Calculated properties

crystal	symmetry	system	functional	remark	electron effective mass [m_0]	experiment
As1 Ga2 In1 P2	Imm2	-	PBEsol	-	0.06	-
CuCrO2	C2/m	-0.5% biaxial strain in the (001) plane	PBEsol	-	0.91	-
H12CuSnN2O6	P-1	+1.5% biaxial strain in the (100) plane	PBEsol+D3	-	3.36	-
Mo3 Se8 W1	Imm2	-0.8% biaxial strain in the (010) plane	PBE+D3(BJ)	doubtful	0.48	-
Al2 B3 N4 P1	Imm2	+2.25% shear strain between [001] and [100]	revTPSS	-	0.50	-
In1 N8 Sc7	C2/m	+1% biaxial strain in the (010) plane, other dimensions held	PBE	doubtful	0.29	-
O7 Si1 Sn1 Y2	Cm	on the lattice of Y2GeSiO7	PBE	-	0.52	-
Ga1 In1 O3	R-3	+2.4% biaxial strain in the (0001) plane	PBE	-	0.16	-
PbFCl-type SrFI	-	-	r2SCAN	-	0.45	-
2H delafossite YCuO2	-	at 6 GPa	LDA	-	0.70	-
Pb3 Se2 Te1	Immm	-2.4% uniaxial strain along [010]	GLLB-SC	doubtful	0.16	-
Bi3 Sb1 Se3 Te3	R3m	-	r²SCAN+D4	-	0.19	-
Pb2O3 (lead sesquioxide)	Cmcm	-	PBE+D3	-	0.57	-
Ge1 O8 Si3	P-4	+1% uniaxial strain along [100]	GLLB-SC	-	0.68	-
cubic perovskite lanthanum aluminate	-	+3% uniaxial strain along [110], other dimensions held	WC	-	0.56	-
PbS (lead sulfide)	Cmcm	-	LDA	-	0.19	PbS (Fm-3m): electron mass 0.1 m_e
O9 Pb3 Ti2 Zr1	Pmm2	-	PBE	doubtful	1.29	-
BaPbTi2O6	Pmm2	on the lattice of BaPbZr2O6	PBEsol	doubtful	0.89	-
InAl2N3	Cm	-	PBEsol	-	0.22	-
Al4 As1 Ga1 P4	R3m	at 8 GPa	PBEsol	-	0.31	-
ZrS2	Pca21	-	rev-vdW-DF2	-	0.83	-
Ge1 O6 Si1 Sn1	P1	-	PBEsol	-	0.46	-
O4 Si1 Sn1	C2	+2.4% biaxial strain in the (010) plane	mBJ	-	0.89	-
Mg1 O3 Zn2	Cmc2_1	-3% uniaxial strain along [010], other dimensions held	PBEsol	-	0.23	-
YLu2AlN4	R3m	-	r2SCAN	-	0.25	-
Pb3HfZr2O9	P3m1	-	PBEsol	-	0.35	-
Ge1 Mg2 O6 Si1	Cc	+1.2% uniaxial strain along [010]	PBE	-	0.44	-
Al1 Ga1 O3	Cm	-	SCAN	-	0.33	-
SrLaInO4	I4mm	-	r²SCAN+rVV10	-	0.69	-
Cd1 Se1 Te3 Zn3	P3m1	at 3 GPa	PBEsol	doubtful: the gap is so narrow that the bands may be inverted	0.09	-
Ge1 O8 Si1 Sn2	Pmmm	-	PBE	-	0.20	-
Al4 S1 Se2 Te1	-	nanosheet	LDA	-	0.39	-